U2Co2In [P4/mbm], Zr substituting for U, 1 in 12 | r2SCAN+rVV10 | energy of substitution: -1.30 eV
W₂Ba₃O₉ [R3̄c, no. 167], gallium at the tungsten position, 1 of 4 replaced | AM05 (remark: doubtful: it includes the strain energy of another functional's geometry) | energy of substitution: 8.73 eV
AlNiTh [P31m, no. 157], germanium at the aluminum position, 1 of 9 replaced | SevenNet-0 (machine-learned potential) | energy of substitution: -0.41 eV
rutile GeO2 [P42/mnm], Pt substituting for Ge, 1 in 8 | MACE-MPA-0 (machine-learned potential) | energy of substitution: 3.89 eV
WCaSr₂N₄ [Pmn2₁, no. 31], tantalum at the tungsten position, 1 of 4 replaced | MACE-MPA-0 (machine-learned potential) | energy of substitution: -0.46 eV
ZrNbTe4 [P-3m1], Cr substituting for Nb, 1 in 4 | BEEF-vdW (remark: doubtful: it includes the strain energy of another functional's geometry) | energy of substitution: 0.62 eV
Cu₅Pd₅B₂ [F4̄3m, no. 216], gallium at the boron position, 1 of 4 replaced | MACE-MPA-0 (machine-learned potential) | energy of substitution: -0.26 eV
ordered Sb₂Se₀.₅Te₂.₅ [R3m, no. 160], germanium at the antimony position (site 2 of 4), 1 of 16 replaced | r2SCAN+D3(BJ) | energy of substitution: 0.30 eV